gaseous V(NiPr2)4 by PBE0-D3(BJ) -> smallest V-N interatomic distance, central atom to ligand 1.876 Å, longest V-N bond length, centre to ligand 1.896 Å, IAO charge on the central V 1.28 e, Q_Bader of the central V 1.94 e
thermal ALD of Rh on Rh(211) from Rh(C2H4)2(acac), then O3, doses: 10 Pa for 2 s then 100 Pa for 10 s, with 5 s purges, acac: acetylacetonate by a mean-field microkinetic model on r²SCAN+rVV10//rev-vdW-DF2 (worse than guessing on published processes) (remark: this model missed its lab check; every site acts as a step edge in the model; the model has no sink for the precursor's carbon, so any that stays limits growth; saturation is unsure, as dense layers rebuild the surface; the slab's lower magnetic state isn't used) -> minimum ALD-window substrate temperature (50–400 °C scanned) 150 °C
InGaZnO₄ quenched into the amorphous state at 270 K ps⁻¹, Zn atom (bonded to 3 O and 1 H; to 4 O without the defect; 1.71 Å from the defect) at an O vacancy holding one H (charge +1; as H on metal; the missing O was bonded to 2 In and 2 Zn; nearest metals Zn at 1.8 Å, Zn at 1.8 Å, In at 2.6 Å, In at 2.7 Å and Ga at 2.8 Å) by DFT (r2SCAN) (remark: such values missed their lab check; a learned potential made the glass) -> C_Q(⁶⁷Zn) 35.5 MHz, EFG asymmetry parameter η 0.37
reaction Ru(chd)* + O* → Ru(cyclo[CH2CHCHCHCHCH])* + OH* on Ru(0001), chd: 1,3-cyclohexadiene by rev-vdW-DF2 (remark: this method puts whole depositions too far uphill) -> energy of reaction with all species adsorbed separately 0.29 eV
(100) face of silicon, 2×1 reconstructed and covered with one hydrogen per dimer atom, after gaining 2.5 HCl units per square nanometer, recoil ejection of SiHCl2 from the surface, entire SiHCl₂ fragment knocked perpendicularly away from the surface, initially held by 1 Si–Si bond with its Si atom 1.08 Å lower than the highest atom, lateral cell area 1.18 nm², 0 K by DFT (r2SCAN) (remark: this method missed its lab check on differences between elements' cohesive energies) -> frozen-fragment dissociation energy for loss of neutral SiHCl₂ 2.90 eV
diamond-cubic Ge, Va(Ge)–Va(Ge) complex, at the measured lattice, charge -2, spin 1, about C2h symmetry, nucleus: Ge with 4 Ge at 2.45 to 2.49 Å, 4.41 Å from the atom with the most spin, mean of 2 alike by PBEsol on HSE06 geometries (remark: the ground state is unsure; probably depends on the cell's size; the isotropic part lacks core polarization) -> isotropic component of the germanium-73 hyperfine tensor -3.65 MHz, ⁷³Ge dipolar hyperfine constant T (A∥ = a_iso + 2T) 0.01 MHz
Nb_W with an adjacent Se vacancy in freestanding single-layer 2H-WSe₂ by hybrid DFT (HSE06) (remark: not checked against measurements) -> E_bind (energy released on pairing) for neutral defects 0.11 eV
gaseous SbCl2(SH), name: dichloro(sulfanyl)antimony by ωB97X-D3(BJ) -> stockholder (Hirshfeld) charge on Sb 0.44 e, q_Hirshfeld per Cl atom -0.18 e, Hirshfeld charge on the SH ligand -0.08 e
adsorbed cyclo[CH₂CH₂CH₂CH₂CH₂] on the Al-terminated RuAl(100) surface by rev-vdW-DF2 -> zero-point energy change on adsorption (ΔZPE) -0.02 eV, net Bader charge of the adsorbate -0.11 e, ΔWF on adsorption, 1.07 nm² per adsorbate -0.28 eV, highest harmonic vibrational frequency of the adsorbate 2994 1/cm
the reaction Mo(CH3NCH2)(N(CH3)2)3* → Mo(N(CH3)2)3* + CH3NCH2* on Mo(111) by rev-vdW-DF2 -> Mo–N distance in the transition state, breaking bond 2.69 Å, rigid-slab imaginary frequency at the first-order saddle point, given as a positive number 87 1/cm, net charge on the adsorbate at the saddle point (Bader partitioning) -1.27 e, ZPE correction to the forward barrier -0.01 eV
H segregant at the N-terminated Mo(110)/WC-type TaN(0001) coincidence interface, solute coverage 1 atom per 1.05 nm², 15:14 coincidence cell, 0.4° rotation, TaN strained 1.4% and -0.7% by DFT (r2SCAN) (remark: this method missed its lab check; an idealized interface, with no sites tried inside the TaN; the fracture surfaces are metastable) -> solute-induced change in the work of separation per solute atom in the Rice-Wang model, solute on the TaN side after fracture (negative = embrittling) -1.05 eV, change in work of separation per unit area, solute on the TaN fracture surface -0.16 J m-2
Ga-doped layered hexagonal AlN (8.33% of cation sites, layers held flat), 0 GPa, Al₄₄Ga₄N₄₈ quasirandom supercell, single configuration by HSE06 on r²SCAN+rVV10 geometries (remark: not checked against measurements) -> total energy difference with respect to the wurtzite phase 252.8 meV per formula unit